r²SCAN+rVV10 gives the band of the scissor of SiH2 bonded to Ge and Si (one mode per cell) at the reacting site after the step Si2H6(g) → Si2H5* + H* (at the two atoms of one dimer (bare Si and bare Ge)) on otherwise H-terminated Si(001)-2×1 (2.4 nm² per periodic cell) (remark: not checked against measurements; this method's intensities are noisy on Si and Ge, and weak ones by twofold or more; the product may have lower forms) an I<sub>IR</sub> per cell (E ⊥ surface) of 13 km/mol.
r²SCAN+rVV10 predicts that the band of the symmetric C-H stretch of CH3 bonded to N (3 modes per cell) at the reacting site after the step O-H* + Hf(NEtMe)4 → O-Hf(NEtMe)3* + HNEtMe on a-SiO<sub>2</sub> with 4.1 surface OH sites per nm² (1.5 nm² per periodic cell) (remark: not checked against measurements; one small patch, and a learned potential made the glass; the product may have lower forms) has an I<sub>IR</sub> per cell (E ⊥ surface) of 94 km/mol.